First-principles data

We ran r2SCAN on Ga incorporated on the Zn sublattice (site 2 of 4) in BeZn₄Se₃Te₂ in Imm2 (site fraction 1/12) and found that its calculated largest E_g near the Fermi energy is 1.270 eV and its calculated electronic gap between occupied and empty levels is 0.000 eV.
We ran HSE06 on Hf incorporated on the Ca sublattice (site 2 of 2) in two-layer pseudowollastonite (CaSiO₃) (site fraction 1/6) and found that its calculated largest E_g near the Fermi energy is 5.134 eV, its calculated electronic gap between occupied and empty levels is 0.943 eV and its total spin magnetic moment of the cell is 2 μB.
We ran r²SCANh on Cu₂InBSe₄ in I4̄ and found that its calculated largest E_g near the Fermi energy is 1.672 eV and its calculated electronic gap between occupied and empty levels is 1.672 eV.
We ran DD-r²SCANH on a neutral Cu interstitial in NaO in P6₃/mmc (supercell size: 32 atoms) (remark: doubtful) and found that its calculated largest E_g near the Fermi energy is 3.704 eV.
When a neutral Sn interstitial in Cd2SnO4 in Pbam (28-atom cell) is calculated with r²SCANh, the calculated largest E_g near the Fermi energy is 0.593 eV and the calculated electronic gap between occupied and empty levels is 0.593 eV.
When GeSi₂C₃ in Cm is calculated with B1WC, the calculated largest E_g near the Fermi energy is 1.268 eV and the calculated electronic gap between occupied and empty levels is 1.268 eV.
We ran DD-RSH-CAM on ZnSiO₃ ilmenite and found that its calculated largest E_g near the Fermi energy is 7.836 eV and its calculated electronic gap between occupied and empty levels is 7.836 eV.
When 2H-SnS₂ in P3̄m1 is calculated with B3PW91, the calculated largest E_g near the Fermi energy is 2.611 eV and the calculated electronic gap between occupied and empty levels is 2.611 eV. Experimentally, SnS2 (P-3m1) has a band gap of 2.1 eV (berndtite).
When P incorporated on the S sublattice (next to 3 Cd and 1 Hg) in Cd₃Hg₂Zn₂S₇ in R3m (P doping level: 3.57%) is calculated with r²SCAN+rVV10 (remark: doubtful: the moment doesn't fit the electron count, so bands are partly filled on this k-mesh), the calculated largest E_g near the Fermi energy is 0.548 eV and the calculated electronic gap between occupied and empty levels is 0.000 eV.
When Sc2InN3 in P4/mmm is calculated with HSE06, the calculated largest E_g near the Fermi energy is 1.290 eV and the calculated electronic gap between occupied and empty levels is 1.290 eV.
When a neutral Ca vacancy in Ca₂LuSbO₆ in R3̄ (supercell size: 40 atoms) is calculated with TASK, the calculated largest E_g near the Fermi energy is 5.224 eV and the calculated electronic gap between occupied and empty levels is 0.000 eV.
We ran PBEsol on KBC₄N₄ in I4₁/a and found that its calculated largest E_g near the Fermi energy is 6.186 eV and its calculated electronic gap between occupied and empty levels is 6.186 eV.